Calculated properties

| formula | space group | case | theory | result |
|---|---|---|---|---|
| Ni2Ru2MoTaSi6 | Cm | - | PBEsol | near-Fermi-level density of states (DOS, window half-width ≈ 0.4 eV) 0.428 states/eV per atom; energy relative to the composition-weighted average of TaRuNiSi3 and MoRuNiSi3 in their R3m forms 2.931 meV atom⁻¹ |
| Mo4W4VNb3Ta4 | Amm2 | - | PBEsol | near-Fermi-level density of states (DOS, window half-width ≈ 0.4 eV) 0.711 states/eV per atom; energy relative to the composition-weighted average of TaNbWMo and TaVWMo in their Cmmm forms 6.614 meV atom⁻¹ |
| Ir11PdTa4 | P4/mmm | intermediate defect pair | HSE12s | near-Fermi-level density of states (DOS, window half-width ≈ 0.4 eV) 0.279 states/eV per atom |
| TiSn2PtS8 | P2/m | - | r²SCAN+D3(BJ)-ATM+SOC | near-Fermi-level density of states (DOS, window half-width ≈ 0.4 eV) 0.163 states/eV per atom |
| Zn4AgLi3Pd4Ba4 | R3m | - | PBEsol | near-Fermi-level density of states (DOS, window half-width ≈ 0.4 eV) 0.514 states/eV per atom; energy relative to the composition-weighted average of BaPdAgZn and BaPdLiZn in their R3m forms -4.344 meV atom⁻¹ |
| RuIr7 | Fm-3m | neutral Ru vacancy, 32-atom cell | r2SCAN | near-Fermi-level density of states (DOS, window half-width ≈ 0.4 eV) 0.883 states/eV per atom |
| LaTiGe3 | P63/mmc | Y substituting for La, 1 in 6 | HSEsol | near-Fermi-level density of states (DOS, window half-width ≈ 0.4 eV) 0.216 states/eV per atom |
| PdPt3Ba2Ge4 | P-4m2 | V_{Ge}^× defect (site 3 of 3), cell size N_atoms = 30 | HSE06 | near-Fermi-level density of states (DOS, window half-width ≈ 0.4 eV) 0.365 states/eV per atom |
| Ir5Ti6 | Cmmm | Ir_{i}^× defect, cell size N_atoms = 33 | r2SCAN | near-Fermi-level density of states (DOS, window half-width ≈ 0.4 eV) 0.786 states/eV per atom |
| Ta2Si | I4/mcm | Ni_{Ta} defect, substituted fraction x = 1/16 | HISS | near-Fermi-level density of states (DOS, window half-width ≈ 0.4 eV) 0.380 states/eV per atom |
| ScMoB2 | Amm2 | neutral Sc-on-Mo antisite, 28-atom cell | PBEsol | near-Fermi-level density of states (DOS, window half-width ≈ 0.4 eV) 0.425 states/eV per atom |
| InTe | Fm-3m | Gd_{In} defect, substituted fraction x = 1/16 | r2SCAN | near-Fermi-level density of states (DOS, window half-width ≈ 0.4 eV) 0.430 states/eV per atom; spin polarisation of the electronic states near the Fermi level 0.22 %; net magnetic moment of the simulation cell (spin only) 7.262 Bohr magnetons; maximum local spin moment 7.086 Bohr magnetons |